(0001) plane of graphite, one impact of a neutral 30 eV Ar atom, incident along the normal, aimed at a point 0.1 Å from the middle of the widest gap between the top atoms, on a line that passes 1.32 Å from C at the top and 1.36 Å from C at the top, slab at 0 K by PBEsol molecular dynamics (remark: not checked against measurements; one trajectory, not a mean) => peak depth of the impinging Ar relative to the slab's highest atom (negative on the vacuum side) -0.71 Å, greatest recoil energy of any of the slab's atoms 2.52 eV
bare Si(100), with buckled dimers (p(2×2)), one impact of a neutral 25 eV Ar atom, incident along the normal, on a line that passes 1.79 Å from Si at the top and 0.84 Å from Si 1.4 Å below the top, slab at 0 K by r2SCAN molecular dynamics (remark: one trajectory, not a mean) => peak depth of the impinging Ar relative to the slab's highest atom (negative on the vacuum side) 1.28 Å, closest-approach distance r_min of the projectile to any silicon atom 1.75 Å, highest recoil energy among the slab's silicon atoms 4.22 eV